At the HSE06 level, InGaAl₃As₅ (P1) shows a calculated minimum vertical gap between the valence and conduction bands of 2.11 eV.
At the HSE06 level, Pt₄Se₃Br₂ (I4̄m2) shows a calculated minimum vertical gap between the valence and conduction bands of 1.56 eV.
According to HSE06, Sr₂ZrTiO₆ (P2₁/c) has a calculated minimum vertical gap between the valence and conduction bands of 4.28 eV.
According to r²SCAN, CaB₂S₄ (R3c) has a calculated minimum vertical gap between the valence and conduction bands of 2.37 eV.
At the HSE06 level, AgPbSeBr (P3m1) shows a calculated minimum vertical gap between the valence and conduction bands of 1.80 eV.
According to HSE06, WOI₃ (Immm) has a calculated minimum vertical gap between the valence and conduction bands of 0.99 eV.
According to HSE06+D3, TlCrS₂ (R3m) has a calculated minimum vertical gap between the valence and conduction bands of 1.93 eV and a crystallographic density D_x of 6.61 g/cc.
At the HSE06 level, Zr₂O₂SeS (P4mm) shows a calculated minimum vertical gap between the valence and conduction bands of 1.50 eV.